Simulation summary

crystal  space group  system  theory  remark  result
Mo2Pt4NiSi5  Pm, #6  -  r2SCAN  -  formation enthalpy -0.5 eV per atom
Ni3SeO6  R3, #146  -  PBEsol  not the ground state  unit-cell edge length a 4.972 angstrom; unit-cell edge length c 13.42 angstrom; calculated density 6.085 g cm⁻³; mean NN distance 1.909 angstrom; shortest Se nearest-neighbour distance 1.846 angstrom; longest Se–neighbour distance in the first coordination sphere 1.931 angstrom
LiZnAlF6  P312, #149  -  PBE  -  m_h* (harmonic average over directions) 2.081 m0
In2GaAlO6  R3, #146  -  PBE  doubtful: it includes the strain energy of another functional's geometry  formation enthalpy -2.0 eV per atom
Tl2MgZnH6  Fm-3m, #225  +2.4% isotropic strain within the (110) plane  PET-MAD-S 1.6 (machine-learned potential)  -  strain energy E_s 4.223 meV per atom; direction-averaged in-plane stress σ_ip (positive for tension) 2.156 GPa
TaW2MoP4  Pmm2, #25  -  PBE  -  D(E) averaged from about 0.2 eV below to about 0.2 eV above E_F 0.402 states/eV per atom
D022 TaAl3  -  -  LDA  -  D(E) averaged from about 0.2 eV below to about 0.2 eV above E_F 0.154 states/eV per atom; ⟨v_F⟩ 3.414 10⁵ m/s
PbGe  I-4m2, #119  in the PbSi lattice  PBE  -  theoretical band gap 0.0 eV